Calculated properties

formula & space group & case & theory & result \\
\hline
Ni3CoO4 & Pm-3m & - & r2SCAN+U & O₂ evolution overvoltage 0.55 V; free energy change from *OH to *O 1.78 eV; ΔG(*OH) 1.34 eV; abs(ΔG_O* − ΔG_OH* − 1.6 eV) 0.18 eV \\
triclinic MoFeO4 & P-1 & face: (0 1 0) & r2SCAN+U & O₂ evolution overvoltage 1.22 V; free energy change from *OH to *O 1.14 eV; ΔG(*OH) 0.81 eV \\
rhombohedral VCr3O6 & R-3 & - & r2SCAN+U & O₂ evolution overvoltage 0.66 V; free energy change from *OH to *O 0.97 eV; ΔG(*OH) 0.41 eV \\
monoclinic MoCoCa2O6 & P21/c & - & r2SCAN+U & O₂ evolution overvoltage 0.63 V; free energy change from *OH to *O 1.86 eV; ΔG(*OH) 0.00 eV; abs(ΔG_O* − ΔG_OH* − 1.6 eV) 0.26 eV \\